First-principles data

1. SnS2/Al2Se3 heterobilayer with polar α-In2Se3-type Al2Se3, 1×1 polar layer strained to the 1×1 SnS2 lattice, with its polarization and tetrahedrally coordinated side toward the overlayer: rev-vdW-DF2 with spin-orbit coupling (remark: not checked against measurements; rough, as the gap is nearly or fully closed) valence-band offset ΔEv (SnS2 minus polar layer) -1.560 eV, SnS2 VBM with respect to the vacuum level below the polar layer -7.867 eV, conduction band offset of SnS2 relative to the polar layer -1.569 eV, conduction band edge Ec of SnS2 with respect to the vacuum level beneath the polar layer -6.385 eV